Computed values

[r2SCAN meta-GGA] Tb6RhCd5 in Immm, (012) surface: specific surface energy = 1.1 J/m²
[r2SCAN meta-GGA] O9Ta2Zn4 in P-3c1, (10-10) face: specific surface energy = 0.9 J/m²
[r2SCAN meta-GGA] Mg2ZnTe3 in Cmc21, (310) surface: specific surface energy = 0.3 J/m²
[r²SCAN+rVV10] F6InP in R-3, (11-20) face: specific surface energy = 0.2 J/m²
[r2SCAN meta-GGA] Au2Ca5 in C2/c, (312) face: specific surface energy = 0.6 J/m²
[r2SCAN meta-GGA] Na6MgBr8 in Fm-3m, (311) surface: specific surface energy = 0.3 J/m²
[r2SCAN meta-GGA] V5C2 in P-1, (13-2) surface: specific surface energy = 3.1 J/m²
[r2SCAN meta-GGA] LaMg2Ni9 in R-3m, (02-21) face: specific surface energy = 1.8 J/m²
[r²SCAN+rVV10] HfOSc3 in P4/mmm, (100) face: specific surface energy = 1.4 J/m²
[r²SCAN+rVV10] BaCu2SnSe4 in Ama2, (211) surface (remark: may be polar): specific surface energy = 0.6 J/m²
[r2SCAN meta-GGA] MnMo5 in P4/mmm, (102) face: specific surface energy = 3.0 J/m²
[r2SCAN meta-GGA] Au2HfPd in Pmmn, (001) face: specific surface energy = 1.5 J/m²
[r2SCAN meta-GGA] O9W2Y2 in P21/c, (101) face: specific surface energy = 0.9 J/m²
[r²SCAN+rVV10] ε-InSe in P-6m2, (10-12) surface (remark: may be polar): specific surface energy = 0.7 J/m²
[r²SCAN+rVV10] Cu2GeSeTe2 in Cmc21, (100) face: specific surface energy = 0.4 J/m²
[r2SCAN meta-GGA] thorite (O4SiTh), (310) face: specific surface energy = 1.1 J/m²